[r²SCAN+rVV10] Zn(iPr)2 adsorbed on bare Cu(111), coverage 0.67 per nm², intact (remark: at best metastable, as a reacted form is lower in r2SCAN+rVV10): shortest Zn_ads–Cu_surf bond distance = 2.45 Å, shortest C_ads–Cu_surf bond distance = 2.38 Å, largest Zn-C bond length change upon adsorption = 0.158 Å, largest change in C-C bond length on adsorption = -0.011 Å